Computed values

Calculations on an O atom (bonded to 3 Ga at 1.87 to 1.98 Å) in a-InGaO (In:Ga = 1:2) (defect-free, quenched sample 6) with r²SCAN (remark: such values missed their lab check; a learned potential made the glass) yield a quadrupole coupling C_Q of ¹⁷O of 5.10 MHz and a field-gradient asymmetry η of 0.80.

With HSE06 on r²SCAN geometries, we obtain for an O atom (bonded to 3 Ga; 2.45 Å from the defect) at interstitial H (charge -1; as H on metal; nearest metals Ga at 1.6 Å, Ga at 1.9 Å, Ga at 2.6 Å, Ga at 2.9 Å and Ga at 3.0 Å) in a-InGaO (In:Ga = 1:5) (remark: such values missed their lab check; a learned potential made the glass; usually not the lowest form at this charge) a quadrupole coupling C_Q of ¹⁷O of 6.48 MHz.

Calculations on an O atom (bonded to 3 Ga; 2.11 Å from the defect) at an O vacancy holding two H (charge +2; as one H on metal and a hydroxyl; the missing O was bonded to 2 Ga and 1 Zn; nearest metals Ga at 1.8 Å, Ga at 1.9 Å, Zn at 2.6 Å, Ga at 2.9 Å and Ga at 3.7 Å) in amorphous In-Ga-Zn oxide (In:Ga:Zn = 1:4:1) with LAK on r²SCAN geometries (remark: such values missed their lab check; a learned potential made the glass) yield a quadrupole coupling C_Q of ¹⁷O of 5.00 MHz.

With HSE06 on r²SCAN geometries, we obtain for an O atom (bonded to 3 Ga at 1.83 to 1.89 Å) in amorphous In-Ga-Zn oxide (In:Ga:Zn = 3:2:1) (defect-free, quenched sample 5) (remark: such values missed their lab check; a learned potential made the glass) a quadrupole coupling C_Q of ¹⁷O of 5.37 MHz.

With r²SCAN, we obtain for an O atom (neighbours Ga at 1.93 Å (which has 6 O), Ga at 2.02 Å (5 O), In at 2.22 Å (6 O), In at 2.23 Å (6 O); 3.0 Å from the defect) at an O vacancy (charge +2; the missing O was bonded to 2 In and 1 Ga; nearest metals Ga at 2.0 Å, In at 2.2 Å, In at 2.6 Å, In at 3.0 Å and Ga at 3.4 Å) in a-InGaO (In:Ga = 2:1) (remark: such values missed their lab check; a learned potential made the glass; the sign means little, as η is near 1) a quadrupole coupling C_Q of ¹⁷O of 2.19 MHz and a field-gradient asymmetry η of 0.91.

With HSE06 on r²SCAN geometries, we obtain for an O atom (bonded to 2 Ga and 1 Zn; 2.48 Å from the defect) at an O vacancy holding one H (charge -1; as H on metal; the missing O was bonded to 2 Ga and 2 Zn; nearest metals Ga at 1.8 Å, Zn at 2.1 Å, Zn at 2.1 Å, Ga at 2.4 Å and Ga at 3.3 Å) in a-GaZnO (Ga:Zn = 2:1) (remark: such values missed their lab check; a learned potential made the glass; metals trap two of the electrons; includes a lasting rearrangement of the glass) a quadrupole coupling C_Q of ¹⁷O of 5.60 MHz.

With HSE06 on r²SCAN geometries, we obtain for an O atom (bonded to 1 In and 3 Zn at 1.93 to 2.23 Å) in amorphous In-Zn oxide (In:Zn = 1:5) (defect-free, quenched sample 6) (remark: such values missed their lab check; a learned potential made the glass) a quadrupole coupling C_Q of ¹⁷O of -1.88 MHz.

Calculations on an O atom (bonded to 4 Zn; 3.51 Å from the defect) at an O vacancy (charge +2; the missing O was bonded to 2 Ga and 1 Zn; nearest metals Zn at 2.8 Å, Ga at 2.9 Å, Ga at 3.0 Å, Zn at 3.0 Å and Ga at 3.3 Å) in a-GaZnO (Ga:Zn = 1:2) with HSE06 on r²SCAN geometries (remark: such values missed their lab check; a learned potential made the glass; includes a lasting rearrangement of the glass; the sign means little, as η is near 1) yield a quadrupole coupling C_Q of ¹⁷O of -2.61 MHz.

With LAK on r²SCAN geometries, we obtain for an O atom (of a hydroxyl; neighbours Zn at 1.89 Å (which has 2 O), Zn at 1.97 Å (4 O); H at 0.984 Å; 0.98 Å from the defect) at interstitial H (charge -1; as a hydroxyl; nearest metals Zn at 2.3 Å, Zn at 2.4 Å, Ga at 2.6 Å, Zn at 2.9 Å and Ga at 2.9 Å) in amorphous Ga-Zn oxide (Ga:Zn = 1:1) (remark: such values missed their lab check; a learned potential made the glass; metals trap two of the electrons; includes a lasting rearrangement of the glass) a quadrupole coupling C_Q of ¹⁷O of -4.93 MHz and a field-gradient asymmetry η of 0.23.

Calculations on an O atom (bonded to 3 In; 2.61 Å from the defect) at interstitial H (charge +1; as a hydroxyl; nearest metals In at 2.6 Å, In at 2.7 Å, In at 2.7 Å, In at 2.8 Å and In at 2.8 Å) in a-InZnO (In:Zn = 5:1) with r²SCAN (remark: such values missed their lab check; a learned potential made the glass) yield a quadrupole coupling C_Q of ¹⁷O of 4.74 MHz and a field-gradient asymmetry η of 0.69.

With r²SCAN, we obtain for an O atom (bonded to 3 In at 2.08 to 2.14 Å) in a-InGaZnO (In:Ga:Zn = 2:3:1) (defect-free, quenched sample 7) (remark: such values missed their lab check; a learned potential made the glass) a quadrupole coupling C_Q of ¹⁷O of 4.37 MHz and a field-gradient asymmetry η of 0.24.

With LAK on r²SCAN geometries, we obtain for an O atom (neighbours In at 2.09 Å (which has 6 O), In at 2.19 Å (6 O), In at 2.25 Å (5 O); 2.56 Å from the defect) at interstitial H (charge -1; as H on metal; nearest metals In at 1.8 Å, In at 1.9 Å, Zn at 2.6 Å, In at 3.2 Å and Zn at 3.5 Å) in a-InZnO (In:Zn = 2:1) (remark: such values missed their lab check; a learned potential made the glass; usually not the lowest form at this charge) a quadrupole coupling C_Q of ¹⁷O of 3.46 MHz and a field-gradient asymmetry η of 0.38.

Calculations on an O atom (bonded to 3 Ga at 1.82 to 1.95 Å) in a-GaZnO (Ga:Zn = 5:1) (defect-free, quenched sample 4) with r²SCAN (remark: such values missed their lab check; a learned potential made the glass) yield a quadrupole coupling C_Q of ¹⁷O of 4.83 MHz and a field-gradient asymmetry η of 0.45.

Calculations on an O atom (bonded to 2 In and 1 Zn at 1.91 to 2.12 Å) in a-InGaZnO (In:Ga:Zn = 3:1:1) (defect-free, quenched sample 6) with HSE06 on r²SCAN geometries (remark: such values missed their lab check; a learned potential made the glass) yield a quadrupole coupling C_Q of ¹⁷O of 4.52 MHz.

With HSE06 on r²SCAN geometries, we obtain for an O atom (bonded to 1 In and 2 Zn at 1.85 to 2.02 Å) in amorphous In-Zn oxide (In:Zn = 1:1) (defect-free, quenched sample 6) (remark: such values missed their lab check; a learned potential made the glass) a quadrupole coupling C_Q of ¹⁷O of 5.12 MHz.

Calculations on an O atom (bonded to 1 In, 1 Ga and 1 Zn at 1.81 to 2.09 Å) in a-InGaZnO (In:Ga:Zn = 2:1:3) (defect-free, quenched sample 5) with HSE06 on r²SCAN geometries (remark: such values missed their lab check; a learned potential made the glass) yield a quadrupole coupling C_Q of ¹⁷O of 4.47 MHz.